formula	case	functional	remark	absolute IR intensity A per cell (E-field perpendicular to the surface) [km/mol]
hydroxylated α-cristobalite SiO2(101) (single silanols, 4.9 OH/nm²)	band of the bend of OH bonded to Ru and Si (one mode per cell) at the reacting site before the step O-Ru(C5H5)* + H2O + H2O → O-Ru(OH)* + CpH + H2O (earlier: RuCp2 binds at O-H and loses Cp as CpH), lateral cell size 1.6 nm²	PBEsol	not checked against measurements	7.8